Calculated properties

- BaPbOsO<sub>6</sub> (P312): r2SCAN distance to the next valence band 0.94 eV
- chalcopyrite CdSnAs<sub>2</sub> (I-42d): r²SCAN+rVV10 permittivity at 633 nm (ε1) 13, permittivity at 633 nm (ε2) 14
- LaCuO<sub>3</sub> (Pnma): r2SCAN electrons per atom (filled shells, O 2p) 4.9, band centre from the valence band top (filled shells, O 2p) -2.79 eV
- Ca<sub>3</sub>In<sub>2</sub>N<sub>4</sub> (C2/c): r2SCAN energy of formation -0.63 eV per atom